First-principles data

AM05 predicts that the neutral V_Zn defect in ZnMgSiO4 (No. 74) (supercell of 28 atoms) has a net spin moment of the cell of 1.982 μB and a largest spin moment on one atom of 0.198 μB.

GGA-PBEsol gives a neutral N interstitial in wurtzite GaN (P63mc) (36-atom cell) a net spin moment of the cell of 1 μB and a largest spin moment on one atom of 0.264 μB.

GGA-PBEsol gives the N_O defect (site 3 of 4) in Bi2ScLiO7 (No. 5) (N doping level: 7.14%) a net spin moment of the cell of 1 μB and a largest spin moment on one atom of 1.054 μB.

WC gives a neutral Nb-on-Al antisite in full-Heusler NbFe2Al (Fm-3m) (32-atom cell) (remark: doubtful: the moment doesn't fit the electron count, so bands are partly filled on this k-mesh) a net spin moment of the cell of 1.772 μB and a largest spin moment on one atom of 0.171 μB.

GGA-PBEsol predicts that the neutral V_P defect (next to 4 Al) in BAl3P2As2 (No. 156) (supercell of 32 atoms) (remark: doubtful: the moment doesn't fit the electron count, so bands are partly filled on this k-mesh) has a net spin moment of the cell of 0.733 μB and a largest spin moment on one atom of 0.041 μB.

PBE+D3(BJ) predicts that the Cl_S defect (site 1 of 2) in Al2Ga2Se3S (No. 156) (Cl doping level: 12.5%) (remark: doubtful: the moment doesn't fit the electron count, so bands are partly filled on this k-mesh) has a net spin moment of the cell of 0.778 μB and a largest spin moment on one atom of 0.040 μB.

DFT-LDA gives C substituting for N (next to 1 In and 3 Sc) in ScInN2 (Pmn21) (1 in 16) a net spin moment of the cell of 0.998 μB and a largest spin moment on one atom of 0.332 μB.

DFT-LDA predicts that Li8BC7 (C2/m) (far pair) has a net spin moment of the cell of 2 μB and a largest spin moment on one atom of 0.137 μB.

GGA-PBEsol predicts that a neutral W-on-Pb antisite in PbWO4 (C2/c) (24-atom cell) has a net spin moment of the cell of 2 μB and a largest spin moment on one atom of 1.302 μB.

r2SCAN meta-GGA gives the neutral P_Se defect (3-fold site) in a sheet of AgP2BiSe6 (supercell of 30 atoms) (remark: doubtful: the moment doesn't fit the electron count, so bands are partly filled on this k-mesh) a net spin moment of the cell of 0.503 μB and a largest spin moment on one atom of 0.083 μB.

DFT-LDA gives the neutral V_Sb defect in AlIn2As2Sb (No. 44) (supercell of 30 atoms) (remark: doubtful) a net spin moment of the cell of 0.000 μB and a largest spin moment on one atom of 0.000 μB.

HSE03 gives the P_Te defect (site 4 of 5) in Zn2Pb4SeTe5 (No. 6) (P doping level: 10%) (remark: doubtful) a net spin moment of the cell of 0.010 μB and a largest spin moment on one atom of 0.001 μB.

r2SCAN+rVV10 predicts that a neutral Li interstitial in WMoSe2Te2 (P-6m2) (24-atom cell) (remark: doubtful) has a net spin moment of the cell of 0.250 μB and a largest spin moment on one atom of 0.111 μB.

r2SCAN meta-GGA gives Pt substituting for Li in Li2PNO6 (R32) (12.5% Pt) a net spin moment of the cell of 1 μB and a largest spin moment on one atom of 0.817 μB.

PBE0 predicts that a neutral Bi vacancy in Na3Bi (Fm-3m) (32-atom cell) has a net spin moment of the cell of 1 μB and a largest spin moment on one atom of 0.054 μB.

PBE+D3(BJ) predicts that Bi substituting for S in W2SSe3 (P3m1) (1 in 4) (remark: doubtful: the moment doesn't fit the electron count, so bands are partly filled on this k-mesh) has a net spin moment of the cell of 0.592 μB and a largest spin moment on one atom of 0.093 μB.

r2SCAN+D3(BJ) gives the neutral V_Se defect (next to 3 Ti) in SnTiS2Se2 (No. 156) (supercell of 24 atoms) (remark: doubtful) a net spin moment of the cell of 1.996 μB and a largest spin moment on one atom of 0.590 μB.

GGA-PBE gives Al6Sc9C2N13 (No. 8) (dopants on mutually distant sites) (remark: doubtful: the moment doesn't fit the electron count, so bands are partly filled on this k-mesh) a net spin moment of the cell of 0.700 μB and a largest spin moment on one atom of 0.210 μB.

GGA-PBEsol gives the Cu_Mn defect in cubic MnCsF3 (1/6 substitution) a net spin moment of the cell of 4 μB and a largest spin moment on one atom of 4.055 μB.

DFT-LDA predicts that the neutral V_N defect (site 1 of 4) in ordered Ga0.25Al0.75N (No. 26) (supercell of 32 atoms) (remark: doubtful) has a net spin moment of the cell of 0.225 μB and a largest spin moment on one atom of 0.045 μB.

DFT-LDA predicts that the F_O defect (site 8 of 10) in ordered Ta1.5Nb0.5O5 (No. 6) (F doping level: 5%) (remark: doubtful) has a net spin moment of the cell of 0.296 μB and a largest spin moment on one atom of 0.046 μB.

vdW-DF predicts that Cd substituting for Al (site 2 of 3) in Ga5Al3Se8 (P3m1) (1 in 12) has a net spin moment of the cell of 0.961 μB and a largest spin moment on one atom of 0.124 μB.

GGA-PBE gives the Zr_Sc defect in AlScSb2 (No. 160) (1/7 substitution) (remark: doubtful) a net spin moment of the cell of 0.247 μB and a largest spin moment on one atom of 0.055 μB.

r2SCAN meta-GGA gives Zr substituting for La in rhombohedral LaAlO3 (R-3c) (1 in 8) a net spin moment of the cell of 1 μB and a largest spin moment on one atom of 0.369 μB.